The (100) surface of Fe3Al2B2 (space group Cmmm) (4.3 Å film) was studied in HSE12 (remark: doubtful: it includes the strain energy of another functional's geometry), where its surface energy σ equals 2.05 J/m2.